Formula & Space group & System & Functional & Remark & Result \\
\hline
(101̄0) trigonal CN₂Zr₆ surface & P3̄1m & 19.6 Å slab & r2SCAN+SOC & - & electronic density of states near the Fermi level (within about 0.2 eV) 0.888 states/eV per atom \\
(010) orthorhombic Al₄CoTi surface & Amm2 & 3.9 Å slab & DFT-LDA & - & electronic density of states near the Fermi level (within about 0.2 eV) 0.745 states/eV per atom \\
(100) tetragonal GeLaNNi surface & P4/nmm & 3.8 Å slab & EV93 & - & electronic density of states near the Fermi level (within about 0.2 eV) 0.230 states/eV per atom \\
CaPd₅Sc₄ & - & (110) thin film, around 9 Å in thickness, indices relative to the ordered structure's axes & HSE12s & - & electronic density of states near the Fermi level (within about 0.2 eV) 0.521 states/eV per atom \\
(110) tetragonal FeIrTi₂ surface & P4/mmm & 4.2 Å slab & DFT (r2SCAN) & doubtful & electronic density of states near the Fermi level (within about 0.2 eV) 0.794 states/eV per atom; spin polarization P close to the Fermi level -33.09 %; max. atomic spin moment ms 2.550 Bohr magnetons \\
Hf2Co2In & - & (100) film, about 7 Å thick (on the ordered crystal's own axes), with Ir for the outermost Co & hybrid DFT (HSE06) & - & electronic density of states near the Fermi level (within about 0.2 eV) 0.523 states/eV per atom \\
Co2B & I4/mcm & (100) surface, 7.4 Å film & hybrid DFT (HSE06) & - & electronic density of states near the Fermi level (within about 0.2 eV) 0.109 states/eV per atom; spin polarization P close to the Fermi level 37.78 %; max. atomic spin moment ms 1.802 Bohr magnetons \\
(100) tetragonal Ga₂LaPdPt surface & P4/nmm & 4.3 Å slab & HSE12s & doubtful & electronic density of states near the Fermi level (within about 0.2 eV) 0.464 states/eV per atom \\